Formula; Space group; Case; Method; Remark; Result
rutile titanium(IV) oxide; -; vacancy on the oxygen sublattice, charge 0, spin 1, about C1 symmetry, nucleus: Ti with 6 O at 2.00 to 2.03 Å, with the most spin; HSE06; -; "site spin magnetisation (Voronoi-cell integration) 0.721 electrons; s-orbital spin population in the atom's PAW sphere 0.006 electrons; local p-channel spin population (PAW-sphere projection) 0.006 electrons; Nd↑ − Nd↓ in the atom's PAW sphere 0.701 electrons"
monoclinic hafnium dioxide; -; gold on the hafnium site, net magnetization 0 μB (q = -1), 1 μB (q = -2); HISS; "the host also self-traps holes; such values missed their lab check"; "vertical PL energy, valence band hole captured by the defect at q = -2 2.43 eV; vertical hole photoionization energy of the defect in charge state -1 5.48 eV"
TiAl3; I4/mmm; Ga migration by the vacancy mechanism, on Al's site, paired with a vacancy of Al; optB86b-vdW on r²SCAN geometries; "not checked against measurements; a lower resting form in this method isn't counted; an upper bound; activation energies built on it missed their lab check"; "migration barrier within the (001) plane 0.78 eV; upper bound on the barrier to 3D long-range migration, Em 1.10 eV; highest saddle-point energy for solute jumps, relative to the most stable solute–vacancy pair 0.65 eV"
gaseous RhCp(PMe3); -; name: (cyclopentadienyl)(trimethylphosphine)rhodium; binary-encounter-Bethe (BEB) theory on Hartree-Fock orbitals with an ωB97M-V threshold; "not checked against measurements; Hartree-Fock's electronic state may differ from DFT's; a ground state's spin is unsure"; "electron-impact ionization rate constant (Maxwellian EEDF, Te = 2 eV) 2e-15 m³/s; electron-impact ionization rate constant (Maxwellian EEDF, Te = 3 eV) 1e-14 m³/s; electron-impact ionization rate constant (Maxwellian EEDF, Te = 5 eV) 5e-14 m³/s; electron-impact ionization rate constant (Maxwellian EEDF, Te = 10 eV) 2.2e-13 m³/s"